Simulation summary

- La on Hf's site in a stack of orthorhombic Hf0.5Zr0.5O2 between TiN(111) electrodes with 5.6 more O per nm², 7.7 Å from the electrode's outer plane at interface 1, in the orthorhombic Hf0.5Zr0.5O2, at a site bonded to 7 O, 6.3×10¹³ per cm²: LAK (remark: one site in one model) Bader electrons gained by the electrode from the defect -0.80, net atomic charge of La from Bader analysis 2.11 e
- SnF4(001) slab, ligand transfer F* + TiCl4 → Cl* + TiFCl3, which hands Cl to a top Sn atom (originally bonded to 6 F), surface area of 1.65 nm² per cell: ωB97M-V//r2SCAN+rVV10 (remark: not checked against measurements) binding energy of the reactant on the surface before reaction (negative if bound) -0.45 eV, energy of the separated products relative to the separated reactants -0.60 eV, reaction energy with products still adsorbed, relative to the separated reactants -1.16 eV, desorption energy (E_des) of the gas-phase product 0.56 eV
- amorphous In-Ga-Zn-O (In:Ga:Zn = 1:4:1), Ga atom (with a share of the trapped electrons; neighbours O at 1.91, 1.94, 1.96 and 2.17 Å; nearest metal Ga at 2.96 Å; 1.65 Å from the defect) at an O vacancy (charge 0; the missing O was bonded to 3 Ga; nearest metals Ga at 1.5 Å, Ga at 1.7 Å, Ga at 2.3 Å, Ga at 3.1 Å and Zn at 3.1 Å): r2SCAN ΔSCF (remark: not checked against measurements; a learned potential made the glass) Ga 2p core-level shift (CLS) from the mean Ga binding energy in the pristine film -0.14 eV
- gold (space group Fm-3m), unsupported 4.05-nm-thick nanosheet with (111) faces, made, 17 monolayers: RPBE on rescaled r2SCAN geometries (remark: this method missed its lab check on elements' work functions) work function 4.97 eV
- pristine α-Al2O3(0001), surface Al atom (bonded to 3 O, and to F of the adsorbate; 0.2 Å above the adsorbate-free surface's top heavy atom; one of 2 alike) beside intact adsorbed hexafluoroacetylacetone (enol), θ = 0.73 nm⁻²: HSE06 ΔSCF on r2SCAN+rVV10 geometries (remark: its lab check passed, but had no case like this; at best metastable, as a reacted form is lower; a bond of the surface opens) ΔEB(Al 2p3/2) relative to the substrate line 0.40 eV
- Cu substituting for Al at the Σ3 (111)[1-10] symmetric tilt grain boundary in CsCl-type RuAl, 6.49 solute atoms per nm²: r2SCAN + Landauer transport (remark: this method missed its lab check on pure metals' clean boundaries; may not be converged) solute contribution to the specific grain boundary resistance -0.45 fΩ m², ASR (area-specific resistance) 1.05 fΩ m², mean electron reflectance 59.3 %, Landauer conductance per unit area 0.5649 ×10¹⁵ S/m²
- shorted FeCAP made of (001)-oriented Pca21 Hf0.5Zr0.5O2 and (111)-oriented, titanium-terminated TiN electrodes, 8 cation planes thick, ordered alloy, rock-salt TiN strained to fit the film, abrupt single-domain model, polarization counted from cubic fluorite, with 1/6 O removed for each outermost cation at its top interface, polarized away from the top interface, at the interface that the polarization points toward: r2SCAN+rVV10 (remark: not checked against measurements; the film became distorted at an interface; the film reconstructed here) surface density of contacts between the film's O and the electrode's Ti 22.7 per nm², smallest interatomic separation between film-side O and electrode-side Ti 2.08 Å, average O(film)–Ti(electrode) contact distance 2.19 Å, surface density of contacts between the film's Hf and the electrode's Ti 12.6 per nm², smallest interatomic separation between film-side Hf and electrode-side Ti 2.87 Å, average Hf(film)–Ti(electrode) contact distance 3.27 Å
- C-type yttrium oxide, F_O–N_O center, global-minimum configuration found for each charge state: DD-r2SCAN (remark: the supercell may bias an open shell's anisotropy; not checked against measurements) biaxial strain coefficient of the defect formation energy ((001) plane, tensile positive), lowest value over all orientations, charge state +1, Fermi energy at the valence-band edge -57 meV/%, maximum dE_f/dε over defect orientations for biaxial tensile strain in the (001) plane, q = +1, EF at the VBM -17 meV/%, strain derivative of the defect formation energy for uniaxial stress along [110] (tensile strain positive), charge state +1, EF at the VBM, minimum over defect orientations -38 meV/%, formation energy change per unit tensile strain under [110] uniaxial stress, highest value over orientations, q = +1, EF at the valence band maximum 1 meV/%
- carbon (space group Fd-3m), F hopping between interstitial positions, path: the lowest for long-range travel, charge +1: HSE06 hybrid DFT (remark: a change of spin could lower the barrier; the same calculation in r2SCAN missed its lab check) migration volume ΔVm = ∂Em/∂P 1.6 Å^3, biaxial strain sensitivity of the activation energy for migration, (001) plane, tension positive, signed minimum over orientations -169 meV/%, strain derivative of the migration barrier for biaxial strain in the (001) plane (tensile positive), maximum over orientations 92 meV/%, (∂Em/∂ε)_min over orientations, uniaxial stress along [110], tension positive -97 meV/%, upper limit over orientations of the slope of hopping barrier versus tensile strain, uniaxial loading along [110] 188 meV/%
- OH-terminated amorphous SiO2 (4.1 OH nm⁻²), reaction O-H* + MoCl5 → O-MoCl4* + HCl at a full inhibitor layer of (tert-butyl)(dimethylamino)dimethylsilane (bound by SiMe2(tBu)(NMe2) + H* → SiC6H15* + C2H7N; 2.1 per nm²), supercell area 1.45 nm², p_gas = 10 Pa: transition-state theory on HSE06-D3(BJ)//r2SCAN+rVV10 (remark: not checked against measurements; one patch of a glass that a learned potential made; the slab has a lower form; with estimated vibrations) log10 of the site-normalized net reaction rate in s⁻¹ at 250 °C, with competing channels neglected -7.0, log10 of the site-normalized net reaction rate in s⁻¹ at 400 °C, with competing channels neglected -5.8, log10 of the site-normalized net reaction rate in s⁻¹ at 550 °C, with competing channels neglected -4.9
- gas-phase dissociative ionization e⁻ + InMe(acac) → In(acac) + CH3⁺ + 2 e⁻, acac: acetylacetonato: B2GP-PLYP-D3(BJ)//ωB97X-D3(BJ) (remark: not checked against measurements) 0 K thermochemical limit for the reaction 10.39 eV
- a free-standing (110) film of 8 cation layers cut from polar orthorhombic (Pmn21) HfO2, indexed on a 3.4 × 5.1 × 3.8 Å cell, bare: r2SCAN+rVV10 (remark: not checked against measurements; the k-mesh can miss a band edge) ionisation energy I (mean of top and bottom faces) 6.86 eV, depth of the conduction band minimum below the vacuum level, averaged over both faces 2.89 eV, calculated band gap (counting any surface states) 3.97 eV
- third TS of H2SO4-promoted hydrolytic Si–N bond scission in aqueous Si(NH2)3-NH2 (a molecular model of silicon nitride), 3 further explicit waters, etchant at 1 mol/L, its parts already together, associative path; at this point: 2 H transfers: B3LYP-D4/C-PCM Si(central)–N(leaving) bond length 1.957 Å, abs(ν_imag) 405 cm^-1
- ditantalum nitride (space group P-31m), point defect F_i, p(HF) = p(H2) = 1 bar, assuming no compound formation: r2SCAN meta-GGA (remark: not checked against measurements) common logarithm of the equilibrium F-to-host atom ratio in solid solution at 100 °C -36.9, common logarithm of the equilibrium F-to-host atom ratio in solid solution at 400 °C -22.8, common logarithm of the equilibrium F-to-host atom ratio in solid solution at 800 °C -16.2
- CaNi4Sn2 (space group I4/mcm), r²SCAN geometry: DFT (PBEsol) ⟨vF⟩ 3.73 ×10⁵ m/s
- gaseous CF2Cl⁻, singlet, anion of: chlorodifluoromethyl radical: ωB97X-D3(BJ) harmonic vibrational frequency of mode 1 of 6 (ascending order) 150 cm^-1, harmonic vibrational frequency of mode 2 of 6 (ascending order) 269 cm^-1, harmonic vibrational frequency of mode 3 of 6 (ascending order) 484 cm^-1, harmonic vibrational frequency of mode 4 of 6 (ascending order) 594 cm^-1, harmonic vibrational frequency of mode 5 of 6 (ascending order) 896 cm^-1, harmonic vibrational frequency of mode 6 of 6 (ascending order) 1029 cm^-1